PBE0-D3(BJ)//ωB97X-D3(BJ) gives the gas-phase dissociative ionization e⁻ + MoCp(CO) → MoCp⁺ + CO + 2 e⁻ (remark: not checked against measurements; a ground state's spin is unsure) a minimum energy thermochemically required for the reaction at 0 K of 8.14 eV.

r2SCAN+rVV10 on rev-vdW-DF2 geometries gives an ordered monolayer of the thiol C12H23F3S (R-SH → RS* + H*, R = 12,12,12-trifluorododecyl, H* on a surface anion) on clean α-Al$_{2}$O$_{3}$(0001) surface (3.83 molecules per nm², 3 per cell) (remark: not checked against measurements; includes a rearrangement of the surface; a surface atom has sunk, which raises the work function, and another form may be as low) an average reaction energy per adsorbate (uncoated surface and gas as reference, negative = favourable) of -2.44 eV.

transition-state theory on ωB97M(2)//PBE0-D3(BJ) gives the gas-phase reaction BiH2Me → BiH + CH4 (remark: not checked against measurements; the products need a change of spin) a decadic logarithm of k∞ in s⁻¹ at a temperature of 200 °C of -3.5, a decadic logarithm of k∞ in s⁻¹ at a temperature of 300 °C of -0.5 and a decadic logarithm of k∞ in s⁻¹ at a temperature of 400 °C of 1.6.

r2SCAN+rVV10 predicts that an unsupported (011) nanosheet comprising 8 cationic layers of orthorhombic Pca21-HfO$_{2}$ (polar axis c, with 1 × (F⁻ added on the positive face and H⁺ added on the negative face) per 37 Å² cell) (remark: not checked against measurements; rough, as the bare film leaves this phase) has an adsorption energy ΔE$_{ads}$ of HF on the bare slab, normalized per pair of surface charges added (negative if stabilizing) of -2.069 eV.

DFT-LDA gives a 4-layer stack of InSe in AbbA BccB CbbC BaaB stacking (sites lettered from the bottom, anions in capitals) (remark: not checked against measurements) a ΔV (electrostatic potential averaged over atomic sites, layer 2 − layer 1, counted from the bottom) of 3.0 mV, a ΔV (electrostatic potential averaged over atomic sites, layer 3 − layer 2, counted from the bottom) of 4.6 mV and a ΔV (electrostatic potential averaged over atomic sites, layer 4 − layer 3, counted from the bottom) of -32.4 mV.

r2SCAN+rVV10 gives Mo_2 on bare CoSi$_{2}$(111) terminated by a Si-Co-Si trilayer (lowest form found, unreacted with the surface) (remark: this method missed its lab check; the flat form isn't level) an energy gain per atom on clustering of isolated adatoms (positive if clustering is favorable) of -1.10 eV, an energy required to detach a single atom from the cluster onto the bare surface as an isolated adatom of -2.20 eV, an energy per metal atom referenced to the bulk phase of the metal of 1.08 eV and an average energy per atom needed to remove all atoms of the cluster from the surface to vacuum as free atoms of 4.91 eV.

transition-state theory on r2SCAN+rVV10 gives the reaction O-[C4H12NSi]* + Ru(EtCp)(dmpd) → O-Ru(EtCp)* + [C4H12NSi]dmpd (Ru(EtCp)(dmpd) = (2,4-dimethylpentadienyl)(ethylcyclopentadienyl)ruthenium) at a full inhibitor layer of bis(dimethylamino)dimethylsilane (bound by SiMe2(NMe2)2 + H* → SiC4H12N* + C2H7N; 2.1 per nm²) on amorphous SiO2 with 4.1 OH per nm² (1.45 nm² cell, gas at 10 Pa) (remark: not checked against measurements; from a constrained structure, not a true saddle; one patch of a glass that a learned potential made; the final products' energy is unknown; the slab has a lower form; with estimated vibrations) a base-10 logarithm of the per-site net rate in s⁻¹ at 150 °C, assuming no competing reactions of -40.2, a base-10 logarithm of the per-site net rate in s⁻¹ at 250 °C, assuming no competing reactions of -32.8 and a base-10 logarithm of the per-site net rate in s⁻¹ at 350 °C, assuming no competing reactions of -27.8.

harmonic transition-state theory on rev-vdW-DF2 gives CH$_{2}$OH(a) → CHOH(a) + H(a) on the Ir(211) facet (remark: this method missed its lab check on barriers; no saddle, as the path falls straight to the products) a log10(k$_{1}$/s⁻¹), forward step, T = 200 °C of 11.7, a log10(k$_{1}$/s⁻¹), forward step, T = 300 °C of 11.9, a log10(k$_{1}$/s⁻¹), forward step, T = 400 °C of 12.0 and a lg(k$_{rev}$/s⁻¹) at 300 °C, site-normalised, unit coverages of 5.7.

DFT (PBEsol) gives LiNbO3 (R3c) (LiNbO3-type structure, in shear on (0001) along [1-100], other stresses relaxed) (remark: not checked against measurements) a critical engineering shear strain at the stress peak of 14 %.

transition-state theory on ωB97M(2)//PBE0-D3(BJ) gives the gas-phase reaction Pb(OiPr)2 → Pb(OH)(OiPr) + propene (remark: not checked against measurements) a decadic logarithm of k∞ in s⁻¹ at a temperature of 200 °C of -15.1, a decadic logarithm of k∞ in s⁻¹ at a temperature of 300 °C of -10.1 and a decadic logarithm of k∞ in s⁻¹ at a temperature of 400 °C of -6.6.

ωB97M-V//ωB97X-D3(BJ) gives the H⁻ + Rh(CO)⁺ ion-pair channel of gas-phase RhH(CO) under electron impact (remark: not checked against measurements; unsure, as CCSD(T) disagrees) a minimum energy thermochemically required for the reaction at 0 K of 9.56 eV.

harmonic transition-state theory on RPBE//rev-vdW-DF2 gives CH$_{3}$CH$_{2}$CHC(ads) → CH$_{3}$CHCHC(ads) + H(ads) on CoSi(100) with mixed Co/Si termination a log10(k$_{1}$/s⁻¹), forward step, T = 200 °C of 5.7, a log10(k$_{1}$/s⁻¹), forward step, T = 300 °C of 6.9, a log10(k$_{1}$/s⁻¹), forward step, T = 400 °C of 7.7 and a lg(k$_{rev}$/s⁻¹) at 300 °C, site-normalised, unit coverages of 9.1.

r2SCAN ΔSCF on r2SCAN+rVV10 geometries gives a Cl atom (in BCl2; bonded to B; one of 2 alike) of reacted BCl3 (split into BCl2 (on Ge) and Cl (on Ge)) on bare Ge(100), with buckled dimers (p(2×2)) (coverage 0.78 per nm²) (remark: not checked against measurements; other products may be lower; less sure, as electrons probably drifted into a level that the hole pulls down) an E$_{B}$(Cl 2p3/2) − E$_{B}$(Cl 2p3/2, Cl bonded to B in BCl$_{3}$ gas) of -2.12 eV and a final-state component ΔE$_{final}$ of the Cl 2p3/2 shift from Cl bonded to B in BCl$_{3}$ gas of -2.05 eV.

r2SCAN-D4//ωB97X-D3(BJ) gives the gas-phase dissociative ionization e⁻ + Mg(NEtMe)(OH) → Mg(NEtMe) + OH⁺ + 2 e⁻ (remark: not checked against measurements) a minimum energy thermochemically required for the reaction at 0 K of 17.50 eV.

rev-vdW-DF2//r2SCAN+rVV10 gives the etch step *CuCl + *Cl → CuCl2(g) (the Cu is an adatom, and takes Cl from the terrace) on Cu(111) with 1.1×10¹⁴ cm⁻² Cl adsorbed on the terrace (0.88 nm² cell) (remark: not checked against measurements; a higher saddle may lie on the way; its electronic state is in doubt; the open-shell product is less sure; the saddle may be that of another motion) an effective barrier including desorption, defined as the largest rise from any state to a later state of 2.92 eV.

HISS gives a vacancy of Si in HfSiO4 (I41/amd) (net spin 4 μB at charge +2 and 3 μB at charge +1, in a metastable form at charge +1) (remark: the same atoms are lower as another defect; such barriers missed their lab check, and real ones can be far lower) a classical barrier for hole capture at charge state +1 (configuration-coordinate diagram) of 0.02 eV and a Marcus barrier for valence-band hole capture by the +1 charge state of 0.02 eV.

r2SCAN + T-matrix and Boltzmann transport predicts that Al-site Hf in AlAs (charge +1, no free-carrier scattering, 1e20 defects/cm³) (remark: this method missed its lab check on dopants that give free carriers; the defect's scattering is probably a little low) has a phonon thermal conductivity k$_{ph}$ at 300 K for a Casimir length of 20 nm of 6.71 W m-1 K-1, a phonon thermal conductivity k$_{ph}$ at 300 K for a Casimir length of 100 nm of 12.8 W m-1 K-1 and a phonon thermal conductivity k$_{ph}$ at 300 K for a Casimir length of 1000 nm of 19.5 W m-1 K-1.

rev-vdW-DF2 on r2SCAN+rVV10 geometries gives the reaction Si-CH3 + HCl → Si-Cl + CH4 of one molecule with one Si-CH3 bond in carbon-doped oxide (SiCOH) with one CH3 for every three Si (amorphous Si$_{30}$C$_{10}$O$_{55}$H$_{30}$ model) (lowest found in a search over such bonds) (remark: barely checked against measurements; the glass is a bond-switching model; probably about 0.2 eV too low, to judge by coupled cluster on molecules) an energy of the activated complex relative to the free gas and the bare glass of 1.47 eV.

B2GP-PLYP-D3(BJ)//ωB97X-D3(BJ) gives cleavage of the Zn(NiPr$_{2}$)–H bond in gas-phase ZnH(NiPr$_{2}$) (remark: not checked against measurements) a bond dissociation energy (BDE) at 0 K of 3.42 eV.

HSE06 ΔSCF on r2SCAN geometries gives a defect pair of a H interstitial defect and an O vacancy in cubic Y$_{2}$O$_{3}$ (Ia$\bar{3}$) (charge -1, atom: Y with 5 O at 2.25 to 2.36 Å and 1 H at 2.28 Å, 2.3 Å from the defect) (remark: such values missed their lab check, which had only other elements) an yttrium 3d core-electron binding energy minus its value at the same site in the defect-free lattice of -0.78 eV and an Y 3d core-level binding energy shift relative to the average over Y sites in the perfect crystal of -0.70 eV.

PBE0-D3(BJ)/SMD//B3LYP-D4 with no outer waters and a literature proton hydration energy gives the aqueous half-reaction [Fe(CN)4(H2O)2]⁻ + e⁻ ⇌ [Fe(CN)4(H2O)2]²⁻ (ligand, in any protonation state: cyanide) (remark: the same calculation in ωB97M-V/SMD missed its lab check; the method's mean absolute error on like measurements is 0.38 V; a species may have a lower form) an E⁰ vs. standard hydrogen electrode of 0.17 V.

r2SCAN meta-GGA predicts that a Ga atom (bonded to 5 O; 3.67 Å from the defect) at an O vacancy (charge 0; the missing O was bonded to 1 In, 1 Ga and 1 Zn; nearest metals Ga at 1.5 Å, Zn at 1.8 Å, In at 1.8 Å, In at 3.4 Å and Zn at 3.4 Å) in amorphous InGaZnO$_{4}$ quenched at 3 K/ps (remark: not checked against measurements; a learned potential made the glass; with the core hole its sign may differ) has an initial-state ΔBE(Ga 1s) vs. the Ga mean in the defect-free film of 0.00 eV and a Ga 1s binding energy shift in the initial-state approximation, relative to the same atom without the defect of -0.01 eV.

r2SCAN+rVV10 predicts that an unsupported 6-cation-layer slab model of the brookite TiO$_{2}$ (100) surface (indexed on a 9.2 × 5.4 × 5.1 Å cell, at +2% biaxial strain, bare) (remark: not checked against measurements; the k-mesh can miss a band edge) has a bulk-referenced electron affinity (average of the two surfaces) of 5.38 eV.

ωB97M-V with measured sublimation enthalpies and rev-vdW-DF2's formation energy of the solid gives the reaction 2 RuCl4(g) + 17 SiH2Cl2(g) → Ru2Si3(s) + 14 SiHCl3(g) + 10 H2(g) (remark: this method missed its lab check) a Δ$_{r}$H(298 K) of -16.46 eV.

r2SCAN+rVV10 gives tetragonal (P42/nmc) ZrO$_{2}$ co-doped with 6.25 at.% La and 6.25 at.% Ta (cation basis) (clamped to the polar phase's (001) plane at +2% biaxial strain, in its own lowest orientation, one quasi-random Zr28La2Ta2O64 cell) (remark: the tetragonal cell is distorted, and is tetragonal only on average) a mass per unit volume of 6.153 g cm⁻³ and an effective infrared-active mode frequency of 194 cm⁻¹.

HSE06 on r2SCAN geometries gives an O atom (bonded to 4 In at 2.17 to 2.27 Å) in amorphous In-Ga-Zn-O (In:Ga:Zn = 10:1:1) (defect-free, quenched sample 4) (remark: such values missed their lab check; a learned potential made the glass) an oxygen-17 quadrupolar coupling C_Q of 3.02 MHz.

ωB97M-V/SMD//B3LYP-D4 gives the Ge(OH)$_{3}$-NH$_{2}$ + HF reaction in water (Ge–N cleavage, cluster model of an oxidized Ge nitride surface) (3 further explicit waters, etchant at 1 mol/L, associative path) (remark: this method missed its lab check; a structure keeps a stray imaginary mode) an electronic energy of TS2 (Ge-N bond cleavage) relative to the separated reactants of -59.1 kJ mol⁻¹.

RPBE at r2SCAN's lattice predicts that a defect pair of a H interstitial defect and Si-site Ge in β-Si$_{3}$N$_{4}$ (P6$_{3}$/m) (charge -1, Cs symmetry) has a hydrogen–nitrogen bond distance in the defect center of 1.016 angstrom and a H···N distance from the defect H atom to the nearest acceptor it points toward of 2.24 angstrom.

RPBE gives off-center N on Si's site in Ru2Si (Pnma) (remark: not checked against measurements) a relative formation energy of N (most stable site = 0) under extreme Ru-rich conditions, at which a native defect forms at no energy cost of 0.35 eV, a relative formation energy of N (most stable site = 0) under extreme Si-rich conditions, at which a native defect forms at no energy cost of 1.66 eV and an E$_{f}$ − E$_{f}$,min for N sites at mid-range chemical potentials of 1.01 eV.

ωB97M-V//ωB97X-D3(BJ) gives gaseous AlH(NH3) (name: amminehydridoaluminium) a ground-state spin multiplicity (2S + 1) of 1.

LAK on r2SCAN geometries predicts that an O atom (bonded to 3 In and 1 Zn; 3.03 Å from the defect) (the higher in coupling of 2 such) at interstitial H (charge -1; as H on metal; nearest metals Zn at 1.7 Å, In at 1.8 Å, Zn at 3.0 Å, In at 3.2 Å and In at 3.3 Å) in amorphous In-Zn oxide (In:Zn = 2:1) (remark: such values missed their lab check; a learned potential made the glass; usually not the lowest form at this charge) has an oxygen-17 quadrupolar coupling C_Q of 4.58 MHz.

r2SCAN + Kubo-Greenwood on PBEsol geometries predicts that a random distribution of hafnium vacancies in HfN (Fm$\bar{3}$m) (5.8 per 100 lattice sites, or 12% of the Hf sites, atoms at rest, averaged over directions) (remark: not checked against measurements) has a ρ$_{res}$ of 54.2 micro-ohm cm and a specific residual resistivity of the defects ρ$_{0}$/c of 9.4 μΩ cm per % of sites.